{"formula": "gas-phase dissociation Zr(tBu)(OMe)3⁺ → Zr(OMe)3⁺ + tBu", "xc": "ωB97M-V//ωB97X-D3(BJ)", "remark": "not checked against measurements", "D(0 K) [eV]": 1.65}
{"formula": "gaseous Ta((CH3)3CN)(N(CH3)2)2I", "xc": "ωB97X-D3(BJ)", "net dipole moment [D]": 3.26}
{"formula": "2H-MoTe2", "sg": "#194", "case": "substitutional Ag impurity at the Mo site", "xc": "HSE06 hybrid DFT", "remark": "this charge state isn't settled", "Ag–Te nearest-neighbour bond length for charge +1 [Å]": 2.75, "off-center displacement of Ag (charge state +1) [Å]": 0.01, "Ag–Te nearest-neighbour bond length for charge 0 [Å]": 2.67, "off-center displacement of Ag (charge state 0) [Å]": 0.54, "Ag–Te nearest-neighbour bond length for charge -1 [Å]": 2.66, "off-center displacement of Ag (charge state -1) [Å]": 0.55}
{"formula": "wurtzite GaN", "sg": "P63mc", "case": "Mn on Ga's site next to interstitial F, charge 0, spin 3/2, about Cs symmetry, nucleus: Ga with 4 N at 1.93 to 1.96 Å, 3.19 Å from the atom with the most spin, mean of 2 alike", "xc": "PBEsol on HSE06 geometries", "⁶⁹Ga quadrupolar coupling constant C_Q [MHz]": 6.70, "spin density integrated over the atom's Voronoi cell [electrons]": 0.005}
{"formula": "amorphous Ga-Zn-O with Ga:Zn = 2:1", "case": "O atom (neighbours Ga at 1.87 Å (which has 4 O), Ga at 1.88 Å (5 O), Zn at 1.96 Å (3 O)), defect-free, quenched sample 4", "xc": "r²SCAN ΔSCF", "remark": "not checked against measurements; a learned potential made the glass", "O 1s XPS binding energy shift vs. the mean over O atoms in the defect-free film [eV]": 0.24}
{"formula": "Al3Ta ALD (thermal, substrate: Al-terminated Al3Ta(110), pulse 1: TaBr5, pulse 2: Al(N(CH3)2)3, pulse 3: H2)", "case": "doses: 10 Pa for 2 s then 100 Pa for 10 s then 100 Pa for 10 s, with 5 s purges", "xc": "a mean-field microkinetic model on r²SCAN+rVV10//rev-vdW-DF2 (worse than guessing on published processes)", "remark": "this model missed its lab check; saturation is unsure, as dense layers rebuild the surface; no growth of Al3Ta, with solid AlN favoured; that may be false, as this functional puts deposition too far uphill", "net Al growth per cycle at 100 °C [atoms/nm²]": -0.0067, "net Ta growth per cycle at 100 °C [atoms/nm²]": 0.00}
{"formula": "interstitial O near the interface of SiO2 on Si(110)", "case": "5.7 Å into the amorphous SiO2 from interface 2, bonded to 1 H + 1 O at charge 0, bonded to 1 H + 1 Si at charge -2, Fermi level at the VBM of Si, against O2 molecules", "xc": "HSE06 hybrid DFT", "remark": "one site in one model; the defect moves or rebonds away from this site; not checked against measurements", "formation energy of the defect with charge q = 0 [eV]": 1.33, "formation energy of the defect with charge q = -1 [eV]": 2.48}
{"formula": "monoclinic HfO2", "sg": "P21/c", "case": "Si on Hf's site next to interstitial Cu, charge -1, atom: Cu with 5 O at 2.04 to 2.42 Å, 1 Si at 2.16 Å and 3 Hf at 2.73 to 2.80 Å, part of the defect", "xc": "HSE06 ΔSCF on r²SCAN geometries", "remark": "such values missed their lab check, which had only other elements", "Cu 2p core-level shift with respect to Cu_Hf in the -3 charge state [eV]": 1.62}
{"formula": "short-circuited Pt(111)/Hf0.5Zr0.5O2(111)/Pt(111) capacitor with the film in the ferroelectric Pca2_1 phase", "case": "6 cation planes thick, ordered alloy, fcc Pt strained to fit the film, abrupt single-domain model, polarization counted from cubic fluorite, with 1 O added for each outermost cation at its top interface", "xc": "r²SCAN+rVV10", "remark": "not checked against measurements; an electrode reconstructed", "up-minus-down polarization difference in n-type SBH, averaged over both electrodes [eV]": 0.25, "top-electrode voltage at which both polarization states are equally stable (to first order) [V]": 0.53}
{"formula": "amorphous multicomponent oxide with In, Ga and Zn cations in a mole ratio of 2:1:2", "case": "In atom (neighbours O at 2.07, 2.13, 2.20 and 2.21 Å; H at 1.83 Å; nearest metal Ga at 2.94 Å; 1.83 Å from the defect) at interstitial H (charge -1; as H on metal; nearest metals In at 1.8 Å, In at 2.0 Å, Zn at 2.4 Å, Zn at 2.7 Å and In at 3.2 Å)", "xc": "HSE06 ΔSCF on r²SCAN geometries", "remark": "not checked against measurements; a learned potential made the glass; usually not the lowest form at this charge; without the cell's charged background, about 0.2 eV higher per unit of positive charge", "In 3d XPS binding energy shift vs. the mean over In atoms in the defect-free film [eV]": -0.01}
{"formula": "initially bare TiN(100), then modified (added H: 5.6 per nm²)", "case": "recoil ejection of TiH from the surface, kick along the outward normal to the group TiH as a whole, which has 4 Ti-N and 1 Ti-H bonds to the surface and whose Ti lies 2.19 Å below the highest atom, 0.71 nm² cell at 0 K, one trajectory after a recoil of 8.847 eV", "xc": "r²SCAN molecular dynamics", "potential energy change ΔV at 8.8 fs along the trajectory [eV]": 0.81, "potential energy change ΔV at 18.97 fs along the trajectory [eV]": 2.36, "potential energy change ΔV at 29.24 fs along the trajectory [eV]": 3.84, "potential energy change ΔV at 42.74 fs along the trajectory [eV]": 5.44, "potential energy change ΔV at 59.24 fs along the trajectory [eV]": 6.25, "potential energy change ΔV at 78.74 fs along the trajectory [eV]": 6.87}
{"formula": "monoclinic ZrO2", "case": "substitutional C impurity at the O site next to a substitutional Mg impurity at the Zr site, charge 0, spin 1, on the O site with 3 Zr at a mean 2.09 Å, about C1 symmetry, nucleus: O with 3 Zr at 2.15 to 2.21 Å and 1 Mg at 2.27 Å, 2.7 Å from the atom with the most spin", "xc": "HSE06 hybrid DFT", "¹⁷O isotropic hyperfine coupling constant [MHz]": -9.24, "axial component of the ¹⁷O hyperfine tensor, (A∥ − A_iso)/2 [MHz]": -2.28, "electric quadrupole interaction constant eQV_zz/h of O-17 [MHz]": 0.91, "quadrupolar asymmetry parameter η_Q": 0.89, "spin density integrated over the atom's Voronoi cell [electrons]": 0.038, "net s-electron spin within the atom's projector augmented-wave sphere [electrons]": 0.002}
{"formula": "adsorbed Ir monomer on compressively strained Au(111) (3%, biaxial)", "xc": "r²SCAN+rVV10", "remark": "functionals disagree on its spin", "closest Au separation at the diffusion saddle point (lowest-barrier hop) [Å]": 2.59, "Δz from the clean surface's topmost atom, at the saddle point of the hop with the lowest activation energy [Å]": 1.90, "q_Bader at the saddle point of the easiest hop [e]": 0.05, "unsigned Hirshfeld spin moment of the adatom in the transition state for the easiest hop [μ_B]": 1.56}
{"formula": "gas-phase dissociative ionization e⁻ + ZrCl3(dmae) → ZrCl2(dmae) + Cl⁺ + 2 e⁻", "case": "dmae: 2-dimethylaminoethoxo", "xc": "B2GP-PLYP-D3(BJ)//ωB97X-D3(BJ)", "remark": "not checked against measurements", "0 K thermochemical threshold energy [eV]": 17.91}
{"formula": "interstitial H near the interface of amorphous Al2O3 on monolayer MoS2", "case": "0.3 Å into the monolayer MoS2 from interface 2, bonded to 1 O at charge +1, bonded to 1 S at charge -1, Fermi level at the VBM of monolayer MoS2, against H2 molecules", "xc": "HSE06+D3(BJ)", "remark": "one site in one model; includes a wider rearrangement of the stack; its depth differs with its charge; not checked against measurements", "formation energy of the defect with charge q = +1 [eV]": -3.83}
{"formula": "amorphous In-Zn-O with In:Zn = 1:5", "case": "Zn atom (bonded to 4 O; 3.28 Å from the defect) at an O vacancy (charge +2; the missing O was bonded to 4 Zn; nearest metals Zn at 2.0 Å, Zn at 2.1 Å, Zn at 2.3 Å, Zn at 2.5 Å and Zn at 3.3 Å)", "xc": "r2SCAN meta-GGA", "remark": "not checked against measurements; a learned potential made the glass; includes a lasting rearrangement of the glass; without the cell's charged background, about 0.2 eV higher per unit of positive charge; with the core hole its sign may differ", "initial-state Zn 1s binding energy relative to the average for zinc in the defect-free film [eV]": 0.14, "Zn 1s binding energy shift without final-state effects, relative to the same atom in the absence of the defect [eV]": 0.10}
{"formula": "Ru", "sg": "#194", "case": "Sb substituting for Ru at the basal ⟨a⟩ edge dislocation, Burgers vector 1/3⟨11-20⟩, line along ⟨1-100⟩, glide plane (0001), one defect per 9.3 Å of line", "xc": "RPBE on PBEsol geometries", "remark": "the same calculation in r2SCAN missed its lab check in other metals", "dislocation binding energy E_b (E_b > 0 means attraction) [eV]": 1.98}
{"formula": "bare C54-TiSi2(001)", "case": "F atom (in F4Ta; bonded to Ta; one of 2 alike) of reacted TaF5 (split into F4Ta (on Si and Ti) and F (on Ti)), coverage 0.64 per nm²", "xc": "PBEsol ΔSCF on r²SCAN+rVV10 geometries", "remark": "its lab check passed, but had no case like this; the thin slab distorts; the surface is metastable, as it has a lower form; other products may be lower", "F 1s core-level binding energy relative to E_F (calibrated against one experimental peak) [eV]": 684.64}
{"formula": "C-type Y2O3", "case": "substitutional Al impurity at the Y site next to an O interstitial, charge +2, C1 symmetry, local vibrational mode: the highest of 3", "xc": "PBEsol at r²SCAN's lattice", "remark": "its lab check passed, but had no case like this", "harmonic frequency [cm^-1]": 870}
{"formula": "α-Al2O3", "sg": "#167", "case": "substitutional Cl impurity at the O site next to a substitutional F impurity at the O site, charge +1, spin 1/2, about C1 symmetry, nucleus: O with 4 Al at 1.87 to 1.99 Å, 3.9 Å from the atom with the most spin", "xc": "r²SCAN on HSE06 geometries", "remark": "this charge is never the stable one; in a test radical the isotropic part was over 25% off the all-electron value", "¹⁷O isotropic hyperfine coupling constant [MHz]": -35.8, "axial component of the ¹⁷O hyperfine tensor, (A∥ − A_iso)/2 [MHz]": -2.49}
{"formula": "C2H4 adsorption on Si0.5Ge0.5(100), each dimer OH-terminated at Si and H-terminated at Ge, in an alternating (zigzag) arrangement along the row", "case": "coverage 0.82 per nm², reacted: 1 of its C on 1 Si, 1 of its C on 1 Ge, inserted into a surface bond, and in the surface 1 Ge-Si bond opened", "xc": "HSE06-D3//r²SCAN+rVV10", "remark": "not checked against measurements; one random arrangement of the alloy; other products may be lower", "adsorption energy with surface reaction, referenced to the gas-phase molecule (exothermic negative) [eV]": -1.37}
{"formula": "gas-phase dissociative ionization e⁻ + ScCl3(NHMe2) → ScCl3⁺ + HNMe2 + 2 e⁻", "xc": "CCSD(T)//ωB97X-D3(BJ)", "remark": "not checked against measurements", "0 K thermochemical threshold energy [eV]": 13.02}
{"formula": "hydroxylated wurtzite ZnO(10-10) with 3.0 terminal OH, 3.0 bridging OH and 3.0 H2O per nm²", "case": "N atom (in C6H18N3Zr; bonded to 2 C and Zr; one of 3 alike) of the adsorbed product of the step O-H* + Zr(NMe2)4 → O-Zr(NMe2)3* + HNMe2, coverage 0.75 per nm²", "xc": "HSE06 ΔSCF on r²SCAN+rVV10 geometries", "remark": "not checked against measurements; the product may have lower forms", "N 1s BE shift vs. N bonded to 2 C and Zr in TDMAZ vapor [eV]": -0.71}
{"formula": "Ga vacancy with added 2 H near the interface of Si3N4 on the polar faces of Al0.25Ga0.75N", "case": "3.2 Å into the Al0.25Ga0.75N from interface 1, the metal face, (0001), of Al0.25Ga0.75N against Si3N4", "xc": "HSE06 hybrid DFT", "remark": "one site in one model; this method missed its lab check", "isotropic N-14 hyperfine coupling constant of the atom with the largest spin density, charge state +2 [MHz]": 29.2}
{"formula": "O*-driven removal of the hfac ligand from Rh(hfac)* as adsorbed CF3C(O)2CHC(CF3)O on rhodium(100), leaving Rh*", "case": "hfac: hexafluoroacetylacetonate", "xc": "rev-vdW-DF2", "remark": "this method missed its lab check; a bond is so stretched that an adsorbate may be little more than its pieces; the saddle is only one stage's, and another may be higher; the barrier may be too low, as DFT didn't follow the whole path; the barrier may be far too high, as the path may not begin at the reactant's lowest pose; DFT didn't follow the whole path", "energy barrier measured from the isolated adsorbed reactants [eV]": 1.45}
{"formula": "gaseous NiFCl", "case": "name: chlorofluoronickel", "xc": "binary-encounter-Bethe (BEB) theory on G0W0 levels//ωB97X-D3(BJ)", "remark": "not checked against measurements", "total electron-impact ionization cross section Q_ion(200 eV) [Å²]": 6.54, "total electron-impact ionization cross section Q_ion(500 eV) [Å²]": 4.37, "total electron-impact ionization cross section Q_ion(1000 eV) [Å²]": 2.82}
{"formula": "α-quartz GeO2", "sg": "P3121", "case": "Al on Ge's site next to a vacancy of O, charge 0, spin 1/2, about C1 symmetry, nucleus: O with 2 Ge at 1.73 to 1.77 Å, 1.77 Å from the atom with the most spin", "xc": "DD-PBE0 on HSE06 geometries", "¹⁷O isotropic hyperfine coupling constant [MHz]": -104, "axial component of the ¹⁷O hyperfine tensor, (A∥ − A_iso)/2 [MHz]": -12.3, "electric quadrupole interaction constant eQV_zz/h of O-17 [MHz]": -8.01, "spin density integrated over the atom's Voronoi cell [electrons]": 0.080}
{"formula": "reaction AlH3(N(CH3)3)* → AlH2(N(CH3)3)* + H* on Al-terminated Al3Ti(110) precovered with 17.9 Ti per nm²", "case": "1.4 nm² cell", "xc": "rev-vdW-DF2", "remark": "this method missed its lab check on clean surfaces' barriers; the surface itself rearranges; the program warned about an electronic state", "saddle-point energy with respect to the gaseous reactant [eV]": -4.26, "change in apparent activation energy relative to the clean surface, both measured from the gas phase [eV]": -2.86}
{"formula": "tetragonal Hf0.5Zr0.5O2:Ga,P (P42/nmc, 9.38% Ga and 9.38% P relative to all cations)", "case": "stress-free, one quasi-random Hf13Zr13Ga3P3O64 cell", "xc": "DFT-LDA", "remark": "not checked against measurements; the tetragonal cell is distorted, and is tetragonal only on average", "mean optical dielectric constant": 5.05}
{"formula": "ZrO2 (Pca2₁) doped with Sn at 6.25% of the cation sublattice", "case": "(001) film at -2% biaxial strain, one quasi-random Zr30Sn2O64 cell", "xc": "DFT-LDA", "remark": "not checked against measurements", "average clamped static dielectric constant": 22.8, "out-of-plane static dielectric constant at fixed strain": 24.8, "mean optical dielectric constant": 5.48, "static dielectric constant along the long a axis at fixed strain": 19.6, "ε_22(0), electronic plus ionic, at fixed strain": 23.9, "static dielectric constant parallel to the polarization axis c at constant strain": 24.8}
{"formula": "ML WS2", "case": "one impact of a neutral 25 eV H atom, incident along the normal, aimed at a point 0.1 Å from the highest W atom, on a line that passes 1.77 Å from S at the top and 1.80 Å from S at the top, slab at 0 K, at the moment of the greatest force on the projectile", "xc": "PBEsol on r²SCAN geometries", "remark": "not checked against measurements; one trajectory, not a mean", "E_pot − E_pot(slab at rest, projectile at ∞) [eV]": 24.35}
{"formula": "galena (PbS)", "sg": "#225", "case": "Mg in an interstitial position, in the growth that favours it most, with chemical potentials relative to the elements of -2.06 eV for Mg", "xc": "r²SCAN+rVV10 with HSE06 band edges + a hydrogenic model with r²SCAN's band mass", "remark": "a lower state may be missing; not checked against measurements", "E_form at the VBM (q = +1) [eV]": 1.50, "E_form at the VBM (q = 0) [eV]": 2.31}